Computed values

When C15 NbCr2 (-0.8% uniaxial strain along [001]) is calculated with AM05, the calculated band-gap energy is 0.00 eV.
When Ti2CO (space group I4_1/amd) is calculated with HISS, the calculated band-gap energy is 0.00 eV.